- SiEt3(OMe), 120 °C: our DFT code (PBE-D3) transition-state energy on oxide 0.85 eV, ΔE$_{rxn}$ on oxide -0.32 eV, log10 of the selectivity toward oxide 3.55
- (t-C4H9)2Si(CH3)(OCH3) at T = 375 °C: B3LYP-D3(BJ) transition-state energy on oxide 1.13 eV, ΔE$_{rxn}$ on oxide -0.45 eV
- SiMe2(tBu)(N(CC(F)(F)F)CC(F)(F)F), 350 °C: B3LYP-D3(BJ) transition-state energy on oxide 0.88 eV, ΔE$_{rxn}$ on oxide -0.90 eV
- SiHMeCl2, 300 °C: B3LYP-D3(BJ) transition-state energy on oxide 0.50 eV, ΔE$_{rxn}$ on oxide -0.41 eV
- SiH(iPr)2(NMe2), 200 °C: our DFT code (PBE-D3) transition-state energy on oxide 0.08 eV, ΔE$_{rxn}$ on oxide -0.67 eV
- GeHMe2(NMe2), 350 °C: PySCF (B3LYP, small basis) transition-state energy on oxide 0.17 eV, ΔE$_{rxn}$ on oxide -0.54 eV, log10 of the selectivity toward oxide 8.30, log₁₀ of the exposure needed for conformal coating of the hole (Pa·s) 3.88
- SiH2(NMe2)(NEt2), 120 °C: B3LYP-D3(BJ) transition-state energy on oxide 0.16 eV, ΔE$_{rxn}$ on oxide -0.73 eV
- SiMe3(NCC(F)(F)F), 100 °C: PySCF (B3LYP, small basis) transition-state energy on oxide 0.87 eV, ΔE$_{rxn}$ on oxide -0.67 eV, log₁₀ of the coated fraction of the slower-reacting surface -11.8
- GeH2Me(NMe2), 100 °C: B3LYP-D3(BJ) transition-state energy on oxide 0.00 eV, ΔE$_{rxn}$ on oxide -0.49 eV
- tris(dimethylamino)methylsilane at 350 °C: B3LYP-D3(BJ) transition-state energy on oxide 0.36 eV, ΔE$_{rxn}$ on oxide -0.87 eV
- (CH3)3SiOCH3 at a process temperature of 150 °C: B3LYP-D3(BJ) transition-state energy on oxide 1.00 eV, ΔE$_{rxn}$ on oxide -0.32 eV
- CH3SiH[N(CH3)2]2 at a temperature of 100 °C: B3LYP-D3(BJ) transition-state energy on oxide 0.15 eV, ΔE$_{rxn}$ on oxide -0.80 eV
- SiHMeCl2, 160 °C: our DFT code (PBE-D3) transition-state energy on oxide 0.46 eV, ΔE$_{rxn}$ on oxide -0.26 eV, log10 of the selectivity toward oxide -7.11, log₁₀ of the exposure needed for conformal coating of the hole (Pa·s) 1.32
- SiMe3(NiPr2), 250 °C: B3LYP-D3(BJ) transition-state energy on oxide 0.37 eV, ΔE$_{rxn}$ on oxide -0.97 eV
- GeMe(OMe)2(NHMe), 200 °C: our DFT code (PBE-D3) transition-state energy on oxide -0.14 eV, ΔE$_{rxn}$ on oxide -0.42 eV, log10 of the selectivity toward oxide 6.08, log₁₀ of the exposure needed for conformal coating of the hole (Pa·s) 1.78